Calculated properties

Calculations on a Mg-on-Se substitution (site 2 of 2) in 3R-InSe (substituted fraction x = 1/14) with r2SCAN+D3(BJ) yield a lattice constant a of 4.021 Å, a lattice constant c of 24.78 Å, a mean distance from the doped site to its 3 nearest neighbours of 2.743 Å and a change in volume per atom of -2.183 %.